DFT results

Crystal  Case  Method  Result
the gas-phase ligand exchange Ti(CH3)Cl3 + AlH(CH3)2 → TiH(CH3)Cl2 + Al(CH3)2Cl  -  ωB97X-D3(BJ)  length of the newly formed Ti–H bond in the first product 1.68 angstrom; Mayer bond order between the newly bonded Ti and H atoms in the first product 0.97; Hirshfeld partial charge on the Ti atom of the first product 0.47 e; length of the new aluminum–chlorine bond in the second reaction product 2.11 angstrom; Mayer bond order (MBO) of the newly formed Al–Cl bond in the second product 1.14; Hirshfeld charge on Al in the second product 0.58 e
the transition state of the gas-phase ligand exchange GeH4 + TiCl4 → GeH3Cl + TiHCl3  singlet path  ωB97X-D3(BJ)  d(Ti–H) of the forming bond 1.73 angstrom; Mayer bond order of the forming Ti-H bond 0.59